The (203) surface of Th3RuAsO5 in P4/nmm was studied in r2SCAN, where its work function equals 2.67 eV.
Within r2SCAN, a (001)-oriented surface of Sc2TcNi in P4/mmm is found to have a work function of 3.83 eV.
A (110)-oriented surface of TaMn in Pm-3m (spin-restricted) was studied in r2SCAN, where its work function equals 4.73 eV.
The (201) surface of Sc3TaN4 in Cmmm was studied in r2SCAN, where its work function equals 2.12 eV.
The (100) surface of Tm5As2S4 in P2/m was studied in r2SCAN, where its work function equals 2.23 eV.
A (0001)-oriented surface of Sc2MgIr2Sb2 in R-3m was studied in r2SCAN, where its work function equals 3.24 eV.
Within r2SCAN, the (10-10) surface of Ca9In3O2 in P-3m1 is found to have a work function of 2.77 eV.
A (001)-oriented surface of Ba3Sb in C2/m was studied in r2SCAN+rVV10, where its work function equals 2.36 eV.